Calculated properties

* As1 Hf1 Te1 (Immm, no. 71): r²SCAN total magnetic moment per atom 0.00 Bohr magnetons per atom
* Y2Pt3Al5 (Cmc21): r²SCAN total magnetic moment per atom 0.00 Bohr magnetons per atom
* Na4Li(CN2)2(N3) (I4/mmm): r²SCAN total magnetic moment per atom 0.00 Bohr magnetons per atom
* H4 N4 Re1 V1 (Pmma, no. 51): r²SCAN+rVV10 total magnetic moment per atom 0.00 Bohr magnetons per atom
* Hf2 Ir1 Rh3 Zn2 (Pn-3m, no. 224): r²SCAN total magnetic moment per atom 0.00 Bohr magnetons per atom
* Ba2 Li2 O12 S3 (P2$_1$3, no. 198): HSE total magnetic moment per atom 0.00 Bohr magnetons per atom
* O2 Te1 (P2$_1$2$_1$2$_1$, no. 19): r²SCAN+rVV10 total magnetic moment per atom 0.00 Bohr magnetons per atom
* NaLi2Ga9Sn3P12 (P3m1): r²SCAN+rVV10 total magnetic moment per atom 0.00 Bohr magnetons per atom
* Li2 O3 V1 (C2/m, no. 12): r²SCANh total magnetic moment per atom 0.00 Bohr magnetons per atom
* VO (Pm-3m): r²SCAN total magnetic moment per atom 0.04 Bohr magnetons per atom
* Mg1 P4 Si2 Zn1 (Pc, no. 7): r²SCAN+rVV10 total magnetic moment per atom 0.00 Bohr magnetons per atom
* As3 Ga1 In2 Mg3 Se3 (Pmn2$_1$, no. 31): HSE total magnetic moment per atom 0.00 Bohr magnetons per atom
* C3 Ir1 W4 (P-6m2, no. 187): r²SCAN total magnetic moment per atom 0.00 Bohr magnetons per atom
* B3 Sc4 Se3 Si3 Zr2 (P-62m, no. 189): r²SCAN total magnetic moment per atom 0.00 Bohr magnetons per atom
* B4 Ca1 (P4/mbm, no. 127): r²SCAN total magnetic moment per atom 0.00 Bohr magnetons per atom
* NaBiMo2O6 (Fm-3m): r²SCAN total magnetic moment per atom 0.00 Bohr magnetons per atom
* Er2 Mo1 O6 (P2/c, no. 13): r²SCAN (remark: 4f moments left out) total magnetic moment per atom 0.00 Bohr magnetons per atom
* TiNb2Te6 (P-31m): r²SCAN+rVV10 total magnetic moment per atom 0.00 Bohr magnetons per atom
* In2 Mo1 S2 Sn1 (R-3m, no. 166): r²SCAN+rVV10 total magnetic moment per atom 0.00 Bohr magnetons per atom
* Cs1 I2 In1 (Pnma, no. 62): r²SCAN+rVV10 total magnetic moment per atom 0.00 Bohr magnetons per atom
* half-Heusler YPtSb: r²SCAN total magnetic moment per atom 0.00 Bohr magnetons per atom
* Ba2 O1 (P4/nmm, no. 129): rev-vdW-DF2 total magnetic moment per atom 0.00 Bohr magnetons per atom
* C1 Ca2 (Fm-3m, no. 225): HSE total magnetic moment per atom 0.00 Bohr magnetons per atom
* Ca2 Co11 O22 (P-1, no. 2): r²SCAN+U total magnetic moment per atom 0.00 Bohr magnetons per atom